Computed values

a-InGaZnO4 at a low density of 5.53 g/cm³, Ga atom (bonded to 4 O; 2.86 Å from the defect) at interstitial H (charge -1; as a hydroxyl; nearest metals Ga at 2.4 Å, In at 2.8 Å, In at 2.8 Å, Ga at 2.9 Å and Zn at 2.9 Å) / DFT-r2SCAN (remark: such values missed their lab check; a learned potential made the glass; it may ionize in a larger cell; metals trap two of the electrons, and in HSE06 such forms are almost never as stable as charge +1; includes a lasting rearrangement of the glass) / C_Q(⁷¹Ga) -18.6 MHz / electric-field-gradient (EFG) asymmetry η 0.85